First-principles data

HSE06 hybrid DFT predicts that monoclinic Cd7 Hg8 O16 Rh1 [C2/m] has a volumetric mass density of 8.80 g/cm^3.